Q: What does rSCAN give for a neutral La vacancy in SrLaRu2Si2 in P4mm (24-atom cell)?
A: The N(E) within ~0.4 eV of EF is 0.498 states/eV per atom.

Task: estimate the r²SCAN result for Br2CoO3Sb2 in P-1 (remark: not the ground state; doubtful).
Answer: harmonic mean of the directional hole effective masses 2.022 m_e

Task: estimate the HSE06 result for a (1 1 0)-oriented surface of AuPdV in I4mm (3.9 Å film) (remark: doubtful).
Answer: electron work function 4.47 eV

Task: estimate the HSE06 result for a (11-20)-oriented surface of B2PSb in R3m (10.4 Å film).
Answer: electron affinity 4.39 eV

Q: What does TASK give for CdK2S4Sn in I-42m (remark: doubtful)?
A: The electron band mass is 0.81 m_e.

Q: What does r²SCAN give for a (0001)-oriented surface of CrRh2 in P6_3/mmc (12.7 Å film)?
A: The γ_surf is 1.49 J m-2.

Task: estimate the GLLB-SC result for Pb4Se5Sr in Immm (remark: doubtful).
Answer: electron band mass 0.41 m_e

Task: estimate the optB86b-vdW result for a Rb_Ba center in Ba3O9W2 in R-3c (1 in 6).
Answer: net spin magnetic moment per cell 0.999 Bohr magnetons and maximum atom-resolved spin moment 0.524 Bohr magnetons

Task: estimate the r²SCAN result for the (101) surface of BeAg2I4 in I-42m (11.2 Å film).
Answer: electron affinity 3.04 eV

Q: What does MACE-MPA-0 (machine-learned potential) give for a neutral V_Si center (site 5 of 5) in Si11Sn in P31m (36-atom cell, Si-rich)?
A: The formation energy E_f is 2.77 eV.

Q: What does LDA give for a neutral V_S center (next to 3 Hf) in HfPtS4 in P-3m1 (24-atom cell, from the pure elements) (remark: doubtful: it includes the strain energy of another functional's geometry)?
A: The formation energy E_f is 4.52 eV.

Task: estimate the r2SCAN+D3(BJ) result for a (1 0 0)-oriented surface of Ag2SSnTe2 in Cmc2_1 (13.2 Å film).
Answer: IP 5.09 eV

Task: estimate the r²SCAN result for the (001) surface of Cs2PdH2 in Pnnm (13.6 Å film).
Answer: electron affinity 1.01 eV

Q: What does r²SCAN give for CoNi3V2 in C2?
A: The avg. distance from Ni to its 12 NNs is 2.504 Å and the avg. distance from Co to its 12 NNs is 2.502 Å.

Task: estimate the r²SCAN result for a (1 1 0)-oriented surface of FeNi4Pd in C2/m (9.6 Å film).
Answer: electron work function 4.46 eV

Q: What does HSE06 give for a neutral W interstitial in HfW2C2 in R-3m (35-atom cell, from the pure elements) (remark: doubtful: it includes the strain energy of another functional's geometry)?
A: The formation energy E_f is 6.74 eV.

Q: What does LDA give for a neutral V_Pd center in PdRh2Sn in I4/mmm (32-atom cell)?
A: The N(E) within ~0.4 eV of EF is 1.086 states/eV per atom.

Task: estimate the GGA-PBEsol result for AlCo5Ga4 in P4/mmm.
Answer: bulk modulus B 200 GPa

Task: estimate the r2SCAN+SOC result for a (1 1 0)-oriented surface of C3HfTi2 in I4/mmm (13.3 Å film) (remark: doubtful: it includes the strain energy of another functional's geometry).
Answer: γ_surf 1.70 J m-2

Task: estimate the r2SCAN+SOC result for Ca6IrPdSr2 in Fm-3m.
Answer: N(E) within ~0.4 eV of EF 0.693 states/eV per atom

Q: What does LDA give for a neutral Ta_Nb center (site 2 of 6) in AsNb6P7Ta2 in Pm (32-atom cell, from the pure elements) (remark: doubtful: it includes the strain energy of another functional's geometry)?
A: The formation energy E_f is 0.17 eV.

Q: What does r²SCAN give for a vanadium substitutional on molybdenum in A15 Mo3Pt in Pm-3n (1 in 24)?
A: The cell parameter a is 4.979 Å, the average of the 14 shortest interatomic distances from the doping site is 2.884 Å and the relative change in mean atomic volume is -0.358 %.

Task: estimate the SG4 result for As2BiGa4P in P-42m.
Answer: transverse sound velocity vt of the polycrystalline aggregate 2.398 km s⁻¹ and Debye temperature derived from elastic moduli 276.1 K

Q: What does HISS give for a (0 1 0)-oriented surface of Al2GeMgO6 in C2/c (10.2 Å film)?
A: The calculated band gap is 4.72 eV.